We ran r²SCAN+D3(BJ) on the (010) surface of AgCu5 (Amm2) (6.6 Å film) and found that its work function is 4.30 eV.

When the (010) face of orthorhombic Zr$_{2}$Ni$_{2}$Ge$_{3}$ (Cmcm, No. 63) (8.5 Å film) is calculated with HISS, the work function is 4.35 eV.